DFT results

monoclinic potassium mercury sulfide KHgS in C2/m, (001) face, film 14.2 angstroms in thickness by PBE0@PBE -> calculated band gap 2.38 eV
L12 TiPt3 in Pm-3m, Pb substituting for Pt, 1 in 24 by DFT-r2SCAN -> substitution energy 3.40 eV
tetragonal CaRh₂GeP in I4mm, (100) face, film 4.0 angstroms in thickness by DFT-HSE06 -> calculated band gap 0.00 eV
alpha-cadmium diphosphide, Mn_P (site 2 of 2), substitution level 1/16 by TM -> net spin moment of the cell 4 μB, largest spin moment on one atom 3.628 μB